{"compound": "Mg2NiO3", "space_group": "P-3m1", "system": "(11-20) surface, 4.5 Å film", "method": "PBEsol+DMFT", "largest paramagnetic-state d-shell local moment at long times [μB]": 1.915, "largest unscreened (instantaneous) d-shell local moment [μB]": 1.939}
{"compound": "ErMn2Si2", "space_group": "I4/mmm", "system": "Hf substituting for Er, 1 in 5", "method": "PBEsol+DMFT", "largest paramagnetic-state d-shell local moment at long times [μB]": 1.913, "largest unscreened (instantaneous) d-shell local moment [μB]": 2.577}
{"compound": "tetragonal Pt2Si4TiW", "space_group": "P4/mmm", "system": "Ta substituting for Ti, 1 out of 4", "method": "PBEsol+DMFT", "largest paramagnetic-state d-shell local moment at long times [μB]": 0.179, "largest unscreened (instantaneous) d-shell local moment [μB]": 1.637}
{"compound": "tetragonal CoFeN2", "space_group": "P-4m2", "method": "PBEsol+DMFT", "largest paramagnetic-state d-shell local moment at long times [μB]": 0.302, "largest unscreened (instantaneous) d-shell local moment [μB]": 1.852, "m*/m_band": 1.494}
{"compound": "shandite Co3Sn2Se2", "space_group": "R-3m", "system": "neutral Co vacancy, 28-atom cell", "method": "PBEsol+DMFT", "largest paramagnetic-state d-shell local moment at long times [μB]": 0.500, "largest unscreened (instantaneous) d-shell local moment [μB]": 1.469}
{"compound": "cubic AsNPd", "space_group": "P213", "method": "PBEsol+DMFT", "largest paramagnetic-state d-shell local moment at long times [μB]": 0.000, "largest unscreened (instantaneous) d-shell local moment [μB]": 0.928}
{"compound": "orthorhombic MnO8Sc2Te", "space_group": "Cmmm", "method": "PBEsol+DMFT", "largest paramagnetic-state d-shell local moment at long times [μB]": 2.995, "largest unscreened (instantaneous) d-shell local moment [μB]": 3.189}
{"compound": "MgCrFe2B4", "space_group": "Pmmm", "method": "PBEsol+DMFT", "largest paramagnetic-state d-shell local moment at long times [μB]": 0.759, "largest unscreened (instantaneous) d-shell local moment [μB]": 1.877}
{"compound": "PdAu7", "space_group": "Fm-3m", "system": "Ag substituting for Au (next to 12 Au), 14.3% Ag", "method": "PBEsol+DMFT", "largest paramagnetic-state d-shell local moment at long times [μB]": 0.015, "largest unscreened (instantaneous) d-shell local moment [μB]": 0.601}
{"compound": "tetragonal Al5Co2IrNi2", "space_group": "P4mm", "system": "(110) facet, 4.1 Å thick layer", "method": "PBEsol+DMFT", "largest paramagnetic-state d-shell local moment at long times [μB]": 0.823, "largest unscreened (instantaneous) d-shell local moment [μB]": 1.514, "m*/m_band": 2.415}
{"compound": "tetragonal CoFeMnPd", "space_group": "P4mm", "system": "(110) facet, 5.8 Å thick layer", "method": "PBEsol+DMFT", "largest paramagnetic-state d-shell local moment at long times [μB]": 3.954, "largest unscreened (instantaneous) d-shell local moment [μB]": 4.035}
{"compound": "tetragonal Fe2IrZr3", "space_group": "P4/mmm", "method": "PBEsol+DMFT", "largest paramagnetic-state d-shell local moment at long times [μB]": 0.633, "largest unscreened (instantaneous) d-shell local moment [μB]": 1.805, "m*/m_band": 1.759}
{"compound": "tetragonal FeIrRhV", "space_group": "I-4m2", "method": "PBEsol+DMFT", "largest paramagnetic-state d-shell local moment at long times [μB]": 1.566, "largest unscreened (instantaneous) d-shell local moment [μB]": 2.276}
{"compound": "tetragonal Cl5NiRb2", "space_group": "I4mm", "system": "(100) facet, 7.0 Å thick layer", "method": "PBEsol+DMFT", "largest paramagnetic-state d-shell local moment at long times [μB]": 1.036, "largest unscreened (instantaneous) d-shell local moment [μB]": 1.383}
{"compound": "orthorhombic Ca3N3V", "space_group": "Cmcm", "system": "Sn substituting for vanadium, 1 out of 4", "method": "PBEsol+DMFT", "largest paramagnetic-state d-shell local moment at long times [μB]": 0.264, "largest unscreened (instantaneous) d-shell local moment [μB]": 1.579}
{"compound": "hexagonal Fe (elemental iron)", "space_group": "P6/mmm", "system": "(10-10) facet, 4.5 Å thick layer", "method": "PBEsol+DMFT", "largest paramagnetic-state d-shell local moment at long times [μB]": 2.277, "largest unscreened (instantaneous) d-shell local moment [μB]": 2.618}